Calculated properties

bare C54-TiSi2(001), N atom (in N2; bonded to N) of reacted N2O (split into N2 (on Ti) and O (on Si and Ti)), coverage 0.64 per nm²; r²SCAN ΔSCF on r²SCAN+rVV10 geometries (remark: its lab check passed, but had no case like this; the thin slab distorts; the surface is metastable, as it has a lower form; other products may be lower); binding energy E_b of the nitrogen 1s level with respect to the Fermi energy after calibration to one experimental line 398.90 eV
porous organosilicate glass (SiCOH) with two methyl groups to three Si (modelled as Si27C18O45H54), reaction Si-CH3 + HCl → Si-Cl + CH4 of one molecule with one Si-CH3 bond, at one 1.84 Å bond picked for a low transition state, with the attacked Si bonded to O at 1.61, O at 1.63, O at 1.63 and C at 1.84 Å, and the leaving C to 3 H and 1 Si at angles of 111°, 111° and 112° to the bond; r²SCAN+rVV10 (remark: not checked against measurements; the glass is a bond-switching model); reactant complex energy with respect to the isolated molecule and the empty glass -0.42 eV
gaseous V(vinyl)Cl3, name: trichloro(vinyl)vanadium; r²SCAN-D4//ωB97X-D3(BJ) (remark: not checked against measurements); vertical ionization energy 8.34 eV; adiabatic IP (cation undergoes rearrangement) 8.75 eV; vertical EA 2.62 eV; adiabatic electron affinity EA_ad 3.06 eV; vertical detachment energy of the anion 3.38 eV
reaction of Cl2 with Si(OH)(SiH3)3 in water to give SiCl(OH)(SiH3)2 and SiH3Cl, purely implicit solvation in pure water, undissociated molecules at 1 M; PBE0-D3(BJ)/SMD//B3LYP-D4 (remark: checked against only a few measurements); free-energy change ΔG from reactants to products at 25 °C -359.5 kJ/mol
H-transfer step from adsorbed SiH(CH3)2 to the Ru(0001) surface, SiH(CH3)2* → Si(CH3)2* + H*; rev-vdW-DF2 (remark: this method missed its lab check); activation energy (E_a) relative to the adsorbed reactant state 0.05 eV
4H-silicon carbide, defect pair of substitutional N on the C site and a missing C atom (NC–VC), 4H polytype, charge 0, spin 1/2, on the hexagonal site of C and the quasi-cubic site of C, about Cs symmetry, nucleus: Si with 4 C at 1.88 to 1.91 Å, 3.11 Å from the atom with the most spin, mean of 2 alike; DD-PBE0 on HSE06 geometries; spin density integrated over the atom's Voronoi cell 0.006 electrons
the transition state of the gas-phase ligand exchange Pt(CH3)3Cp + SiH2Cl2 → Pt(CH3)2CpCl + SiH2ClCH3, singlet path; ωB97X-D3(BJ); d(Pt–C) of the breaking bond 2.60 Å; MBO(Pt–C) for the breaking bond 0.22; d(Si–Cl) of the breaking bond 2.46 Å; MBO(Si–Cl) for the breaking bond 0.55; forming Pt–Cl bond length 3.07 Å; BO_Mayer(Pt–Cl) of the forming bond 0.30
C2H6NO2⁺ = C2H5NO2 + H⁺ in aqueous solution, ligand, in any protonation state: glycinate; ωB97M-V/SMD//B3LYP-D4 with no outer waters and a literature proton hydration energy (remark: this method missed its lab check; the method's mean absolute error on like measurements is 3.0 log units); pK_a at 25 °C 1.1; standard Gibbs free energy change for the reaction at 25 °C 6.5 kJ/mol
H at the coincidence interface of Mo(110) with TiN(001), one solute atom per 0.84 nm², matched at 12:10 surface cells, rotated by 26.2°, TiN strained by -1.9% and -4.1%; PBEsol (remark: not checked against measurements; an idealized interface, with no sites tried inside the TiN); lowest segregation energy, referenced to an interstitial site in bulk Mo (negative values favour segregation) -1.01 eV
a 4-atom Ni cluster on Cu(100), lowest form found, unreacted with the surface; RPBE (remark: the same calculation in r2SCAN+rVV10 missed its lab check; a larger cell may hold a lower, longer shape); E_b/n relative to isolated adatoms (positive = attractive) 0.43 eV; energy to remove one atom from the cluster as an isolated adatom 0.87 eV; E_form per atom (vs. bulk metal) 0.74 eV; E_b/n relative to isolated gas-phase atoms (positive = bound) 3.39 eV; energy cost of dividing into two surface-bound clusters with 2 and 2 atoms 0.84 eV
IrH(PF3)4 adsorbed on Ir(111); RPBE//rev-vdW-DF2 (remark: the same calculation in rev-vdW-DF2 missed its lab check; some starts fell apart, so it may be short-lived); adsorption energy E_ads (negative = bound) 0.45 eV; formation energy taking Ir(s), HF(g), PH3(g) and H2(g) as the reference states -5.33 eV
a vacancy of S in free-standing monolayer PdS2 (pentagonal); r²SCAN+rVV10+SOC (remark: such values missed their lab check); (0/+) CTL above the VBM -0.36 eV; (0/+) CTL below the CBM 1.78 eV; CTL (+1/0) w.r.t. vacuum -6.11 eV; (-/0) CTL above the VBM 1.59 eV; (-/0) CTL below the CBM -0.18 eV; CTL (0/-1) w.r.t. vacuum -4.15 eV
*RhCl(PF3)2 → *Rh(PF3)2 + *Cl on NH*-precovered Rh(111), 3.8 NH* nm⁻², surface cell area 1.57 nm²; RPBE//rev-vdW-DF2 (remark: it may split as it lands); activation energy (E_a) relative to the adsorbed reactant state 0.34 eV
a-InGaZnO4, Ga atom (bonded to 5 O at 1.86 to 2.12 Å), defect-free quenched configuration #8; HSE06 on r²SCAN geometries (remark: such values missed their lab check; a learned potential made the glass); gallium-71 quadrupolar coupling C_Q -19.8 MHz
O/Pd(111), 1.7 O/nm², most stable site; BEEF-vdW on rescaled rev-vdW-DF2 geometries (remark: the same calculation in rev-vdW-DF2 missed its lab check on pure metals); reaction energy for H2O(g) → O(ads) + H2(g) (negative if exothermic) 1.15 eV
oxygen vacancy with incorporated fluorine near the interface between amorphous Al2O3 and the amorphous InGaZnO4 beneath it, z = 6.4 Å into amorphous InGaZnO4, with z = 0 at interface 1; HISS (remark: one site in one model; not checked against measurements); E_bind of F (isolated-atom reference, positive = stable against loss of the atom), same charge +1 with and without the atom 5.42 eV; E_b(F) at E_F = E_C of a-InGaZnO4 (vs. free F atom, E_b > 0 means bound) 4.74 eV